Simulation summary

Pb(001) on MoSi2(001) (molybdenum disilicide structure) was studied in r2SCAN+rVV10, where its ideal work of separation equals 1.40 J/m^2, its W_ad (capped at 2γ_metal) equals 0.93 J/m^2, its contact angle equals 0 degrees and its equilibrium interface separation d_eq equals 2.44 Å. Within r2SCAN+rVV10, PbTi3O7(001) on a BeTe(111)B substrate is found to have an ideal work of separation of 1.40 J/m^2, a minimum interfacial distance of 1.64 Å and an interface dipole of -1.34 eV. Within r2SCAN+rVV10, Ag3PO4(110) on a BaZrO3(110) substrate is found to have an ideal work of separation of 1.52 J/m^2, a minimum interfacial distance of 2.07 Å and an interface dipole of -0.46 eV. Within r2SCAN+rVV10, XeF2(101) on a SrO(100) substrate is found to have an ideal work of separation of 0.45 J/m^2, a minimum interfacial distance of 2.56 Å and an interface dipole of 1.32 eV. Within r2SCAN+rVV10 with HSE06 band edges, Cu2CdSiTe4(001)/Sr3P4(100) is found to have a valence-band offset (Cu2CdSiTe4 minus Sr3P4) of 0.53 eV and a conduction-band offset (Cu2CdSiTe4 minus Sr3P4) of 0.16 eV. O interstitial at the interface between C49-TiSi2(010) and Si0.5Ge0.5(001) (1.62×10¹⁴ cm⁻²) was studied in HSE06 (remark: another sort of site lies lower; an idealized interface; the same calculation in r2SCAN failed its lab check), where its bulk-to-interface segregation energy ΔE_seg (Si0.5Ge0.5 bulk reference) equals -0.27 eV, its dopant segregation energy, C49-TiSi2 bulk to interface equals -2.64 eV, its partition energy between C49-TiSi2 and Si0.5Ge0.5 (E in C49-TiSi2 minus E in Si0.5Ge0.5) equals 2.36 eV and its dopant-induced shift of the electron Schottky barrier equals 0.02 eV. B in place of Ge or Si at the interface of Si0.5Ge0.5 on Ge(001) (0.78×10¹⁴ per cm²) was studied in r2SCAN (remark: the alloy is an ordered stand-in), where its impurity energy at the interface relative to the Ge interior equals 0.02 eV and its bulk-to-interface segregation energy ΔE_seg (Si0.5Ge0.5 bulk reference) equals -0.13 eV. a Pt2B(0001) contact on Cu3TaSe4(110) was studied in r2SCAN+rVV10 with HSE06 band edges (remark: this method failed a lab check: a barrier's change between two metals on one substrate), where its E_c − E_F at the interface equals 1.27 eV and its E_F − E_v at the interface equals 1.12 eV. Within HSE06 with spin–orbit coupling, the interface of AlAs with Al0.375Ga0.625As on a (001) AlAs substrate is found to have a conduction-band offset (Al0.375Ga0.625As minus AlAs) of 0.172 eV, a valence-band offset (AlAs minus Al0.375Ga0.625As) of -0.378 eV, a calculated band gap of AlAs of 1.992 eV and a calculated band gap of Al0.375Ga0.625As of 1.786 eV. FePt(100) on a NiSi2(110) substrate was studied in r2SCAN+rVV10, where its ideal work of separation equals 4.09 J/m^2, its minimum interfacial distance equals 2.51 Å and its ΔΦ (FePt relative to NiSi2) equals 0.03 eV. F-43m GaSb(100) on F-43m InAs(100), fit 3 was studied in HSE06, where its valence-band offset (GaSb minus InAs) equals 0.61 eV. Experiment gives the interface of GaSb with InAs a valence band offset of 0.51 eV (GaSb's edge is the higher, (001) face). Within r2SCAN with HSE06 band edges, Y3Ge5 on AlGaAs2(001) (remark: this method failed a lab check: a barrier's change between two contacts on one III–V crystal; this method failed a lab check: a barrier's change between two nitrides or other such compounds on Si or Ge) is found to have an E_c − E_F at the interface of 0.54 eV and an E_F − E_v at the interface of 1.20 eV. Pt2Si(100) on an Ag3Sn(100) substrate was studied in r2SCAN+rVV10, where its ideal work of separation equals 2.33 J/m^2, its minimum interfacial distance equals 2.67 Å and its ΔΦ (Pt2Si relative to Ag3Sn) equals 0.66 eV. Within r2SCAN+rVV10, the CoSi(110) (FeSi structure)/Al(001) interface (remark: this method failed its lab check) is found to have an ideal work of separation of 2.59 J/m^2, a W_ad (capped at 2γ_metal) of 2.39 J/m^2 and a contact angle of 0 degrees. P42/nmc HfO2(100) on P-62m NaO(10-10) was studied in r2SCAN+rVV10 with HSE06 band edges, where its valence-band offset (HfO2 minus NaO) equals -1.08 eV and its conduction-band offset (HfO2 minus NaO) equals 1.25 eV. Within HSE06 with spin–orbit coupling, the interface of Ge with Al0.4375Ga0.5625As on a (110) Ge substrate (remark: this method failed a lab check: barrier for electrons) is found to have a conduction-band offset (Al0.4375Ga0.5625As minus Ge) of 0.330 eV. Within r2SCAN+rVV10, the Ti-terminated Ti2SnC(0001) (211 MAX structure)/Nb(110) interface is found to have an ideal work of separation of 4.39 J/m^2, a W_ad (capped at 2γ_metal) of 4.39 J/m^2, a contact angle of 40 degrees and an equilibrium interface separation d_eq of 2.46 Å. the Mg2SiO4(100) (olivine structure)/Cr(110) interface was studied in r2SCAN+rVV10 (remark: this method failed a lab check: a work of adhesion's change between two substrates), where its ideal work of separation equals 1.22 J/m^2, its W_ad (capped at 2γ_metal) equals 1.22 J/m^2 and its contact angle equals 128 degrees. Within a dielectric-dependent hybrid with spin–orbit coupling, the interface of β-In0.25Ga1.75O3 with β-In0.5Ga1.5O3 on a (001) β-In0.5Ga1.5O3 substrate (remark: this method failed a lab check: barrier for holes) is found to have a valence-band offset (β-In0.25Ga1.75O3 minus β-In0.5Ga1.5O3) of -0.028 eV. Within r2SCAN, Er3Si5 in contact with Si(001), with segregated Cl is found to have an interfacial energy per unit area (γ_int) of 0.51 J/m^2. Within r2SCAN with HSE06 band edges, GdB6 in contact with SiGe(110) (remark: this method failed its lab check; 4f levels left out) is found to have an E_c − E_F at the interface of 0.56 eV and an E_F − E_v at the interface of 0.48 eV. Within r2SCAN+rVV10, the VB(101) (CrB structure)/La(001) interface is found to have an ideal work of separation of 2.98 J/m^2, a W_ad (capped at 2γ_metal) of 1.68 J/m^2, a contact angle of 0 degrees and an equilibrium interface separation d_eq of 2.08 Å. LaOF(100) on a Ta(110) substrate was studied in r2SCAN+rVV10 (remark: this method missed its lab check), where its bulk static ε_zz of the film material (z along the film normal) equals 14.9 and its bulk high-frequency dielectric constant of the film material along the film normal equals 3.55. a hexagonal C(0001) contact on MgO(100) was studied in r2SCAN+rVV10 with HSE06 band edges (remark: this method failed a lab check: a barrier's change between two metals on one substrate), where its E_c − E_F at the interface equals 5.02 eV and its E_F − E_v at the interface equals 1.68 eV.